Computed values

Task: estimate the DFT-HSE06 result for Fe substituting for Ni in Sc3Ru2Ni (P4/mmm) (1 in 4) (remark: doubtful: it includes the strain energy of another functional's geometry).
Answer: substitution energy E$_{sub}$ 1.0 eV

Task: estimate the DFT (LDA) result for the (10$\bar{1}$0) Al$_{4}$NiPt$_{2}$ surface (R$\bar{3}$m, no. 166) (3.6-Å-thick slab).
Answer: WF 4.1 eV

Task: estimate the r2SCAN+rVV10 result for ordered PdSe$_{0.5}$S$_{1.5}$ (P2$_{1}$, no. 4).
Answer: electronic DOS in a window of about ±0.4 eV centered on the Fermi energy 0.128 states/eV per atom

Q: What does SG4 give for Pb substituting for Sn in Sc3BSn (R-3m) (1 in 7)?
A: The substitution energy E$_{sub}$ is 0.5 eV.

Q: What does PET-OMat-S (machine-learned potential) give for neutral antisite Al on the Y sublattice (Al$_{Y}$) (11-fold site) in AlGa$_{2}$Y$_{6}$ (P$\bar{6}$2m, no. 189) (27 atoms per supercell, pure elements as reference)?
A: The E$_{form}$ is 0.6 eV.

Task: estimate the DFT-HSE06 result for a Cd dopant on a Tl site (Cd$_{Tl}$) (9-fold site) in GdTe$_{6}$Tl$_{9}$ (I4/m, no. 87) (on 1 of 18 sublattice sites) (remark: doubtful: it includes the strain energy of another functional's geometry).
Answer: substitution energy E$_{sub}$ 0.7 eV

Q: What does DFT-PBEsol give for Bi$_{2}$CaO$_{8}$Ru (P2/m, no. 10)?
A: The electronic DOS in a window of about ±0.4 eV centered on the Fermi energy is 0.440 states/eV per atom.

Q: What does BEEF-vdW give for a F dopant on an O site (F$_{O}$) (site 1 of 7) in O$_{7}$Ta$_{2}$Th (C2/m, no. 12) (on 1 of 28 sublattice sites)?
A: The calculated largest energy gap near the Fermi level is 2.931 eV and the calculated gap between the highest occupied and lowest unoccupied levels is 0.000 eV.